Calculated properties

compound	case	method	Hirshfeld (stockholder) charge of hafnium in the product [e]	q_Hirshfeld(Si) at the reaction site in the product [e]
gas-phase reaction Hf(CH3O)(MeCp)2(CH3) + Si(O)(OSiH3)2 → Hf(OSi(CH3)(OSiH3)2)(CH3O)(MeCp)2	second reactant: a molecular model of a silanone, which is an Si=O; surface modeled: silica	ωB97X-D3(BJ)	0.63	0.54